Within r²SCAN, an extra Mo atom in amorphous SiO2 with one OH group to six Si (charge 0, mean over cells' lowest sites) (remark: this method missed its lab check; the glass is a bond-switching model) is found to have a distance from Mo to its nearest atom of 1.68 Å. Within r²SCAN, Si-rich a-SiN:H (13% H) containing one added Mo atom (charge state +3, averaged over the lowest-energy site in each cell) (remark: this method missed its lab check; the glass is a bond-switching model; charge or spin leaves the guest in some cells; an electronic state is unsure) is found to have a distance from Mo to its nearest atom of 1.79 Å. Mo_Al at the unstable stacking fault along the 1/6[11-2] slip path on (111) in cubic aluminum [Fm-3m] was studied in r²SCAN, where its distance from Mo to its nearest atom (on the site nearest the fault plane) equals 2.716 Å, its distance from Mo to its nearest atom (far from the fault) equals 2.768 Å and its relaxation volume (far from the fault) equals -2.7 Å³.